r²SCAN on HSE06 geometries run on quartz (silicon(IV) oxide) (P3221, No. 154), C-for-Si substitution adjacent to a Si vacancy, charge -3, spin 1/2, about C1 symmetry, nucleus: Si with 4 O at 1.60 to 1.62 Å, part of the defect, 4.0 Å from the atom with the most spin (remark: HSE06, which gave the structure, may spread the hole too far) finished: net spin on the atom (in its Voronoi cell) = 0.000 electrons
DD-PBE0 on HSE06 geometries run on diamond cubic elemental silicon (Fd-3m, No. 227), Zn interstitial, charge +1, spin 1/2, about Td symmetry, nucleus: Si with 4 Si at 2.35 to 2.36 Å, 4.54 Å from the atom with the most spin, mean of 12 alike (remark: probably depends on the cell's size) finished: net spin on the atom (in its Voronoi cell) = 0.010 electrons